Within r²SCAN, an In vacancy near the Al2O3/As-terminated In0.5Ga0.5As(001) interface (8.4 Å toward the In0.5Ga0.5As interior from interface 2, at the lower, As-terminated (001) face of In0.5Ga0.5As against Al2O3, 4 As neighbour shell) (remark: one site in one model; the defect moves or rebonds away from this site; not converged with the cell's size; the same calculation in HSE06 missed its lab check) is found to have a (+1/-2) charge transition level above the VBM of In0.5Ga0.5As of 0.15 eV.